r2SCAN gives Au3GaAl2 (space group P21/m, monoclinic) a bulk modulus of 112 GPa.